Calculated properties

NiBi4(100) surface in P4/nbm, No. 125, 9.7 Å thick layer by HSE06 => work function 3.72 eV
LaRuSn(001) surface in C2/m, No. 12, 14.9 Å thick layer by HSE06 => work function 2.80 eV
Pd2AuGa2(100) surface in P4/mbm, No. 127, 10.7 Å thick layer by HSE03+SOC => work function 4.85 eV
Y4PdAg2Ga in R-3m, (10-10) surface, 7.2 Å film by HSE06 => work function 3.11 eV
TaIrZn2(100) surface in I-4m2, No. 119, 10.4 Å thick layer by r2SCAN => work function 4.77 eV
HfRuSi(100) surface in Pnma, No. 62, 15.9 Å thick layer by BLYP => work function 4.13 eV
Pd2Au2Al in I4/mmm, (110) surface, 8.2 Å film by HSE06 => work function 4.83 eV
silicon monotelluride (SiTe) in R-3m, No. 166, nanosheet, 3-layer slab by LDA (remark: doubtful) => work function 4.14 eV
MgPdGa, (10-10) film, about 8 Å thick (on the ordered crystal's own axes), with Al for the outermost Ga by MS0 => work function 4.26 eV
Cu3InSe4(100) surface in I-42m, No. 121, 11.2 Å thick layer by HISS => work function 5.60 eV
La3ScZn4(110) surface in P4/mmm, No. 123, 7.4 Å thick layer by r2SCAN => work function 3.22 eV
Hf2ZrIrAu2Al3(010) surface in Amm2, No. 38, 11.6 Å thick layer by r2SCAN => work function 3.69 eV
MgSnP(10-11) surface in R-3m, No. 166, 7.6 Å thick layer by r2SCAN+SOC => work function 4.24 eV
Sc2Co3Ga in P63/mmc, (10-10) surface, 8.6 Å film by HSE06 => work function 3.51 eV
MgY3Ir2(101) surface in P4/mmm, No. 123, 9.9 Å thick layer by r2SCAN => work function 3.51 eV
Y4N3 in R-3m, (11-20) surface, 8.6 Å film by r2SCAN+D3(BJ)-ATM => work function 2.88 eV
Hf3PtAl3Ge2(10-10) surface in P-62m, No. 189, 11.7 Å thick layer by PBEsol => work function 3.77 eV
Mo2Cr(0001) surface in P-3m1, No. 164, 5.3 Å thick layer by r2SCAN => work function 3.82 eV
SrLaZn2Si2 in P-3m1, (11-20) surface, 10.5 Å film by PBEsol => work function 3.51 eV
HfPd2Sn, (110) film, about 9 Å thick, with Ti for the outermost Hf by PBEsol => work function 4.39 eV
vanadium digermanide (VGe2) in I4/mmm, No. 139, (100) slab, 6.5 Å thick layer by HSEsol => work function 4.67 eV
Fe6SiGe2(10-10) surface in P-62m, No. 189, 11.2 Å thick layer by HSE06 => work function 4.51 eV
V2SnPt2Se10 in Cm, No. 8, nanosheet, 2-layer slab by rVV10 => work function 5.53 eV
YOs2Si2 in I4/mmm, (100) surface, 6.2 Å film by vdW-DF3-opt1 => work function 4.62 eV
Sc7Co2Se2(010) surface in Imm2, No. 44, 6.9 Å thick layer by optPBE-vdW => work function 4.01 eV
SrIn2Bi, film, in (100) orientation,, slab thickness of about 10 Å, indexed in the ordered cell, In atoms nearest the surface replaced with Tl by LDA => work function 3.32 eV
Sr2Sb in I4/mmm, (100) surface, 12.4 Å film by WC => work function 1.68 eV
Pd5Ag3 in Fmmm, (110) surface, 11.4 Å film by r2SCAN => work function 4.98 eV
Ni5SiSe2 in I4/mmm, No. 139, nanosheet, 2-layer slab by r2SCAN+D3(BJ) => work function 4.75 eV
Sc5NO5(100) surface in C2/m, No. 12, 9.4 Å thick layer by PBEsol => work function 2.19 eV
URhIn(10-10) surface in P-62m, No. 189, 18.5 Å thick layer by LDA => work function 3.59 eV
hexagonal magnesium diboride(10-11) surface, 12.7 Å thick layer by optB86b-vdW => work function 3.72 eV